A self-supporting film (orientation (0001), thickness 1.28 nm) of WC (P-6m2) (9-atomic-layer slab, W termination on both surfaces, ordered F overlayer adsorbed on the upper one at a coverage of 6.8 atoms/nm², 300 K, current ∥ [1-100]) was studied in RPBE on rescaled r²SCAN geometries (remark: not checked against measurements), where its width-normalized ballistic conductance equals 5.85 G₀/nm, its conductance per unit cross-section in the ballistic limit equals 0.352 ×10¹⁵ S/m², its ballistic conductance per area normalized to the bulk value equals 1.28, its σ/σ_bulk (same constant τ) equals 1.14 and its ballistic conductance relative to the clean film along the same crystal direction equals 0.879. Within PBEsol on rescaled r²SCAN geometries, a free-standing 0.66 nm thick (101) film of Ru2Al3 (I4/mmm) (11 atomic layers, both faces Al-terminated and cut 0.58 Å above the next Al layer, 300 K, current along [010]) (remark: not checked against measurements) is found to have a ballistic conductance per unit width for a Fermi level shift of -0.2 eV of 5.79 G₀/nm, a ballistic conductance per unit width for a Fermi level shift of -0.1 eV of 4.93 G₀/nm, a ballistic conductance per unit width for a Fermi level shift of +0.1 eV of 4.37 G₀/nm and a ballistic conductance per unit width for a Fermi level shift of +0.2 eV of 4.16 G₀/nm. Within DFT (r2SCAN), a self-supporting film (orientation (10-10), thickness 1.9 nm) of Al₃Pd₂ (P-3m1) (conduction along [0001] at 300 K, 16 layers of atoms, each face ending in aluminum) (remark: not checked against measurements) is found to have a width-normalized ballistic conductance of 8.20 G₀/nm, a conductance per unit cross-section in the ballistic limit of 0.334 ×10¹⁵ S/m², a ballistic conductance per area normalized to the bulk value of 0.769 and a σ/σ_bulk (same constant τ) of 0.692. Within PBEsol on rescaled r²SCAN geometries, a free-standing 1.75 nm thick (100) film of CoSi (P213) (32 atomic layers, both faces Co/Si-terminated and cut 0.87 Å above the next Co/Si layer, with 5.2 N atoms/nm² adsorbed in an ordered layer on the top face, 300 K, current along the more conductive in-plane <100> axis) (remark: not checked against measurements; functionals differ widely on its moments) is found to have a ballistic conductance per unit width for a Fermi level shift of -0.2 eV of 4.93 G₀/nm, a ballistic conductance per unit width for a Fermi level shift of -0.1 eV of 4.11 G₀/nm, a ballistic conductance per unit width for a Fermi level shift of +0.1 eV of 3.95 G₀/nm and a ballistic conductance per unit width for a Fermi level shift of +0.2 eV of 3.98 G₀/nm. Within DFT (r2SCAN), a self-supporting film (orientation (110), thickness 1.06 nm) of Al₂Au (Fm-3m) (5-monolayer film, J ∥ [1-10], 300 K) (remark: not checked against measurements) is found to have a ballistic conductance per unit width for a Fermi level shift of -0.2 eV of 10.1 G₀/nm, a ballistic conductance per unit width for a Fermi level shift of -0.1 eV of 9.94 G₀/nm, a ballistic conductance per unit width for a Fermi level shift of +0.1 eV of 8.45 G₀/nm and a ballistic conductance per unit width for a Fermi level shift of +0.2 eV of 8.11 G₀/nm. A self-supporting film (orientation (11-20), thickness 1.13 nm) of MoP (P-6m2) (7 layers of atoms, upper face decorated with ordered hydrogen adatoms (5.6 nm⁻²), J ∥ [0001], T = 300 K) was studied in DFT (r2SCAN) (remark: not checked against measurements; magnetic here, unlike the bulk, perhaps spuriously; functionals differ widely on its moments), where its width-normalized ballistic conductance equals 6.13 G₀/nm, its conductance per unit cross-section in the ballistic limit equals 0.419 ×10¹⁵ S/m², its ballistic conductance per area normalized to the bulk value equals 0.571, its σ/σ_bulk (same constant τ) equals 0.328, its majority-spin fraction of the ballistic conductance equals 56 % and its ballistic conductance relative to the clean film along the same crystal direction equals 0.907. A self-supporting film (orientation (10-10), thickness 1.19 nm) of Re (P6₃/mmc) (10 atomic layers thick, both Re surface layers 0.80 Å above the subsurface layer as cut, current in the [0001] direction at 300 K) was studied in DFT (r2SCAN) (remark: not checked against measurements), where its width-normalized ballistic conductance equals 16.3 G₀/nm, its conductance per unit cross-section in the ballistic limit equals 1.06 ×10¹⁵ S/m², its ballistic conductance per area normalized to the bulk value equals 0.698 and its σ/σ_bulk (same constant τ) equals 0.458. Within DFT (r2SCAN), a self-supporting film (orientation (101), thickness 1.12 nm) of Mo₂N (I4₁/amd) (18 atomic planes, both surfaces ending in Mo 0.94 Å above the adjacent Mo/N plane as cut, [010] transport direction, at 300 K) (remark: not checked against measurements) is found to have a ballistic conductance per unit width for a Fermi level shift of -0.2 eV of 6.00 G₀/nm, a ballistic conductance per unit width for a Fermi level shift of -0.1 eV of 5.84 G₀/nm, a ballistic conductance per unit width for a Fermi level shift of +0.1 eV of 6.57 G₀/nm and a ballistic conductance per unit width for a Fermi level shift of +0.2 eV of 6.35 G₀/nm. Within DFT (r2SCAN), a self-supporting film (orientation (01-11), thickness 1.87 nm) of Ta₂N (P-3m1) (slab of 24 atomic planes cleaved to leave Ta 0.18 Å above the underlying N plane on each face, conduction along [2-1-10] at 300 K) (remark: not checked against measurements) is found to have a ballistic conductance per unit width for a Fermi level shift of -0.2 eV of 11.1 G₀/nm, a ballistic conductance per unit width for a Fermi level shift of -0.1 eV of 12.9 G₀/nm, a ballistic conductance per unit width for a Fermi level shift of +0.1 eV of 15.2 G₀/nm and a ballistic conductance per unit width for a Fermi level shift of +0.2 eV of 15.5 G₀/nm. A self-supporting film (orientation (110), thickness 1.14 nm) of Cu (Fm-3m) (9 layers of atoms, upper face decorated with ordered hydrogen adatoms (5.5 nm⁻²), J ∥ [001], T = 300 K) was studied in RPBE on rescaled r²SCAN geometries (remark: not checked against measurements), where its width-normalized ballistic conductance equals 10.7 G₀/nm, its conductance per unit cross-section in the ballistic limit equals 0.707 ×10¹⁵ S/m², its ballistic conductance per area normalized to the bulk value equals 0.673, its σ/σ_bulk (same constant τ) equals 0.503 and its ballistic conductance relative to the clean film along the same crystal direction equals 0.791. Within DFT (r2SCAN), a self-supporting film (orientation (0001), thickness 1.1 nm) of NbSi₂ (P6₂22) (5-monolayer film, J ∥ [10-10], 300 K) (remark: not checked against measurements) is found to have a width-normalized ballistic conductance of 7.67 G₀/nm, a conductance per unit cross-section in the ballistic limit of 0.541 ×10¹⁵ S/m², a ballistic conductance per area normalized to the bulk value of 1.57 and a σ/σ_bulk (same constant τ) of 1.03. Within PBEsol + non-self-consistent spin-orbit coupling on rescaled r²SCAN geometries, a free-standing 0.62 nm thick (110) film of OsSi (Pm-3m) (3 atomic layers, 300 K, current along [001]) (remark: not checked against measurements) is found to have a ballistic conductance per unit width for a Fermi level shift of -0.2 eV of 6.50 G₀/nm, a ballistic conductance per unit width for a Fermi level shift of -0.1 eV of 7.25 G₀/nm, a ballistic conductance per unit width for a Fermi level shift of +0.1 eV of 7.50 G₀/nm and a ballistic conductance per unit width for a Fermi level shift of +0.2 eV of 7.21 G₀/nm. A self-supporting film (orientation (100), thickness 1.1 nm) of Al₂Cu (I4/mcm) ([001] transport at 300 K, 11-atomic-layer slab with two Al-terminated surfaces, each cleaved 1.09 Å above the underlying Al layer, top side carrying an ordered H adlayer of 3.5 × 10¹⁴ atoms/cm²) was studied in RPBE on rescaled r²SCAN geometries (remark: not checked against measurements; partly reconstructed from the ideal cut), where its width-normalized ballistic conductance equals 11.7 G₀/nm, its conductance per unit cross-section in the ballistic limit equals 0.808 ×10¹⁵ S/m², its ballistic conductance per area normalized to the bulk value equals 0.716, its σ/σ_bulk (same constant τ) equals 0.543 and its ballistic conductance relative to the clean film along the same crystal direction equals 0.808.